Relaxed structures from a DFT study of Al at the coincidence interface of Ru(0001) with Ti(0001)

They can include metastable forms and reference structures, such as a clean host or a free molecule. Learned potentials proposed many of the starting structures, and made any amorphous part.

A slab (AlRu96Ti52, net moment 11.7 μB), relaxed in r2SCAN with the first 29 atoms held:
149
Lattice="10.8168 0 0 -5.4084 9.3676 0 0 0 32.56" pbc="T T F"
Ti 4.628 0.299 13.322
Ti 7.493 0.902 13.322
Ti -0.381 1.521 13.312
Ti 2.62 2.539 13.312
Ti 5.489 3.175 13.334
Ti 8.312 3.745 13.309
Ti 0.238 4.629 13.312
Ti 3.227 5.357 13.309
Ti 6.235 6.019 13.253
Ti -1.747 6.795 13.334
Ti 1.174 7.487 13.322
Ti 4.145 8.086 13.334
Ti -3.652 8.955 13.309
Ru 4.827 2.066 15.428
Ru 7.557 2.175 15.438
Ru 6.242 4.485 15.444
Ru -3.258 6.792 15.444
Ru -0.456 6.776 15.428
Ru 2.244 6.795 15.438
Ru 4.903 6.78 15.444
Ru -1.915 9.086 15.438
Ru 3.516 9.214 15.428
Ru 2.104 2.04 15.521
Ru -0.555 2.217 15.521
Ru 0.929 4.432 15.521
Ru 3.573 4.399 15.46
Ru -1.849 4.524 15.46
Ru -4.655 9.133 15.46
Ru 0.826 9.141 15.472
Al 5.287 1.01 4.671
Ti 3.006 0.756 6.445
Ti 3.815 3.526 6.386
Ti 6.65 4.285 6.425
Ti -0.417 8.056 6.434
Ti 2.409 8.72 6.409
Ti 10.775 0.044 6.515
Ti 8.72 2.151 6.452
Ti 0.915 2.929 6.529
Ti -1.27 5.007 6.521
Ti 1.605 5.835 6.53
Ti 4.586 6.436 6.493
Ti -3.32 7.254 6.461
Ti 5.847 1.459 7.016
Ti 8.244 3.789 8.647
Ti 3.27 5.259 8.627
Ti 6.303 6.034 8.623
Ti -1.639 6.724 8.627
Ti 4.125 8.12 8.617
Ti -3.759 8.928 8.636
Ti -0.377 1.762 8.669
Ti 2.59 2.4 8.669
Ti 0.4 4.582 8.705
Ti 1.222 7.565 8.661
Ti 7.709 0.926 8.805
Ti 5.362 3.346 8.783
Ti 4.444 0.141 8.855
Ti 5.845 1.48 10.965
Ti 3.748 3.643 11.027
Ti 6.706 4.359 11.024
Ti -1.317 5.091 11.021
Ti 1.649 5.788 11.043
Ti 4.56 6.455 10.994
Ti -3.32 7.282 11.001
Ti 5.356 9.318 11.005
Ti 2.834 0.763 11.055
Ti 8.795 2.212 11.054
Ti 0.851 2.894 11.073
Ti -0.432 7.884 11.062
Ti 2.505 8.609 11.06
Ru 2.172 0.528 17.63
Ru 4.87 0.539 17.598
Ru 7.577 0.571 17.596
Ru 10.275 0.572 17.624
Ru 0.826 2.896 17.649
Ru 3.521 2.876 17.625
Ru 6.21 2.894 17.598
Ru 8.916 2.915 17.63
Ru -0.505 5.241 17.624
Ru 2.204 5.25 17.63
Ru 4.882 5.237 17.608
Ru 7.587 5.241 17.609
Ru -1.865 7.561 17.598
Ru 0.843 7.58 17.596
Ru 3.539 7.603 17.598
Ru 6.231 7.582 17.609
Ru -0.539 2.12 19.728
Ru 2.18 2.103 19.728
Ru 4.883 2.107 19.71
Ru 7.574 2.12 19.714
Ru -1.879 4.468 19.72
Ru 0.835 4.466 19.728
Ru 3.539 4.452 19.719
Ru 6.234 4.457 19.716
Ru -3.23 6.8 19.716
Ru -0.52 6.804 19.71
Ru 2.187 6.807 19.714
Ru 4.88 6.8 19.715
Ru -4.592 9.136 19.72
Ru -1.878 9.129 19.714
Ru 0.825 9.141 19.712
Ru 3.521 9.145 19.71
Ru 2.175 0.552 21.87
Ru 4.879 0.553 21.863
Ru 7.582 0.558 21.863
Ru 10.288 0.556 21.87
Ru 0.824 2.897 21.864
Ru 3.527 2.897 21.87
Ru 6.229 2.899 21.87
Ru 8.934 2.899 21.87
Ru -0.527 5.239 21.87
Ru 2.179 5.24 21.87
Ru 4.88 5.24 21.87
Ru 7.583 5.239 21.871
Ru -1.88 7.578 21.87
Ru 0.826 7.582 21.863
Ru 3.531 7.583 21.87
Ru 6.233 7.58 21.871
Ru -0.53 2.116 24.012
Ru 2.176 2.115 24.012
Ru 4.88 2.114 24.008
Ru 7.583 2.116 24.009
Ru -1.88 4.459 24.013
Ru 0.824 4.458 24.012
Ru 3.528 4.456 24.013
Ru 6.232 4.458 24.013
Ru -3.233 6.8 24.014
Ru -0.528 6.801 24.008
Ru 2.176 6.8 24.009
Ru 4.879 6.799 24.013
Ru -4.587 9.141 24.013
Ru -1.88 9.141 24.01
Ru 0.823 9.142 24.009
Ru 3.526 9.142 24.008
Ru 2.175 0.555 26.055
Ru 4.882 0.555 26.055
Ru 7.583 0.553 26.055
Ru 10.288 0.555 26.056
Ru 0.824 2.897 26.054
Ru 3.528 2.896 26.056
Ru 6.235 2.895 26.056
Ru 8.937 2.898 26.056
Ru -0.527 5.24 26.056
Ru 2.177 5.238 26.055
Ru 4.881 5.238 26.056
Ru 7.585 5.24 26.056
Ru -1.879 7.583 26.056
Ru 0.823 7.583 26.055
Ru 3.526 7.58 26.056
Ru 6.231 7.581 26.056

A slab (AlRu96Ti52, net moment 11.7 μB), relaxed in r2SCAN with the first 29 atoms held:
149
Lattice="10.8168 0 0 -5.4084 9.3676 0 0 0 32.56" pbc="T T F"
Ti 4.628 0.299 13.322
Ti 7.493 0.902 13.322
Ti -0.381 1.521 13.312
Ti 2.62 2.539 13.312
Ti 5.489 3.175 13.334
Ti 8.312 3.745 13.309
Ti 0.238 4.629 13.312
Ti 3.227 5.357 13.309
Ti 6.235 6.019 13.253
Ti -1.747 6.795 13.334
Ti 1.174 7.487 13.322
Ti 4.145 8.086 13.334
Ti -3.652 8.955 13.309
Ru 4.827 2.066 15.428
Ru 7.557 2.175 15.438
Ru 6.242 4.485 15.444
Ru -3.258 6.792 15.444
Ru -0.456 6.776 15.428
Ru 2.244 6.795 15.438
Ru 4.903 6.78 15.444
Ru -1.915 9.086 15.438
Ru 3.516 9.214 15.428
Ru 2.104 2.04 15.521
Ru -0.555 2.217 15.521
Ru 0.929 4.432 15.521
Ru 3.573 4.399 15.46
Ru -1.849 4.524 15.46
Ru -4.655 9.133 15.46
Ru 0.826 9.141 15.472
Al 7.324 4.116 4.668
Ti 5.865 1.551 6.405
Ti 8.685 2.235 6.432
Ti 3.783 3.624 6.429
Ti -1.331 5 6.41
Ti 4.607 6.478 6.439
Ti -3.339 7.099 6.39
Ti 2.961 0.781 6.513
Ti 0.795 2.88 6.474
Ti 1.712 5.777 6.533
Ti -0.453 7.878 6.52
Ti 2.422 8.711 6.53
Ti 5.402 9.326 6.513
Ti 6.633 4.343 7.013
Ti 4.634 0.216 8.646
Ti -0.425 1.655 8.65
Ti 2.439 2.472 8.649
Ti 0.406 4.591 8.646
Ti 3.422 5.263 8.647
Ti -1.737 6.652 8.642
Ti -3.668 8.891 8.614
Ti 7.464 1.078 8.664
Ti 1.232 7.443 8.695
Ti 4.083 8.163 8.652
Ti 5.236 2.991 8.786
Ti 8.498 3.796 8.825
Ti 6.182 6.234 8.797
Ti 6.663 4.316 10.911
Ti 2.914 0.78 11.027
Ti 3.742 3.64 11.039
Ti -1.253 5.126 11.031
Ti 1.659 5.747 11.037
Ti 4.493 6.495 11.029
Ti -3.296 7.287 11.017
Ti 5.417 9.294 11.002
Ti 5.834 1.432 11.06
Ti 8.77 2.114 11.057
Ti 0.788 2.894 11.056
Ti -0.453 7.935 11.053
Ti 2.487 8.666 11.054
Ru 2.173 0.527 17.63
Ru 4.87 0.539 17.596
Ru 7.576 0.572 17.596
Ru 10.276 0.572 17.624
Ru 0.824 2.897 17.648
Ru 3.521 2.877 17.624
Ru 6.21 2.894 17.599
Ru 8.915 2.914 17.63
Ru -0.504 5.242 17.626
Ru 2.204 5.249 17.63
Ru 4.882 5.237 17.609
Ru 7.587 5.24 17.609
Ru -1.865 7.561 17.599
Ru 0.843 7.58 17.596
Ru 3.538 7.603 17.598
Ru 6.231 7.582 17.608
Ru -0.539 2.12 19.728
Ru 2.179 2.103 19.727
Ru 4.882 2.107 19.71
Ru 7.574 2.121 19.715
Ru -1.879 4.468 19.72
Ru 0.835 4.465 19.728
Ru 3.539 4.452 19.72
Ru 6.234 4.457 19.716
Ru -3.23 6.8 19.716
Ru -0.52 6.805 19.711
Ru 2.187 6.807 19.714
Ru 4.88 6.8 19.716
Ru -4.592 9.136 19.72
Ru -1.878 9.129 19.715
Ru 0.825 9.141 19.712
Ru 3.521 9.145 19.71
Ru 2.175 0.553 21.87
Ru 4.879 0.553 21.863
Ru 7.582 0.558 21.863
Ru 10.288 0.556 21.87
Ru 0.824 2.897 21.864
Ru 3.527 2.897 21.87
Ru 6.229 2.899 21.87
Ru 8.934 2.899 21.87
Ru -0.527 5.239 21.87
Ru 2.179 5.24 21.87
Ru 4.88 5.24 21.87
Ru 7.583 5.239 21.87
Ru -1.88 7.578 21.871
Ru 0.826 7.582 21.863
Ru 3.531 7.583 21.87
Ru 6.233 7.58 21.871
Ru -0.53 2.116 24.012
Ru 2.175 2.115 24.012
Ru 4.88 2.114 24.008
Ru 7.582 2.116 24.01
Ru -1.88 4.459 24.013
Ru 0.824 4.458 24.012
Ru 3.528 4.456 24.014
Ru 6.232 4.458 24.013
Ru -3.233 6.8 24.014
Ru -0.528 6.801 24.009
Ru 2.176 6.8 24.01
Ru 4.879 6.799 24.014
Ru -4.587 9.142 24.013
Ru -1.881 9.141 24.01
Ru 0.823 9.142 24.01
Ru 3.526 9.142 24.008
Ru 2.175 0.555 26.055
Ru 4.882 0.555 26.055
Ru 7.583 0.554 26.055
Ru 10.287 0.555 26.056
Ru 0.824 2.897 26.054
Ru 3.528 2.896 26.056
Ru 6.234 2.896 26.057
Ru 8.937 2.898 26.056
Ru -0.527 5.24 26.056
Ru 2.176 5.238 26.056
Ru 4.881 5.238 26.056
Ru 7.585 5.24 26.056
Ru -1.88 7.584 26.057
Ru 0.823 7.583 26.055
Ru 3.526 7.58 26.056
Ru 6.231 7.581 26.056
